Computed values

compound; symmetry; theory; magnetization M [Bohr magnetons per atom]
Co4 Ge4 Hf2 Sc1; Immm; r2SCAN meta-GGA; 0.00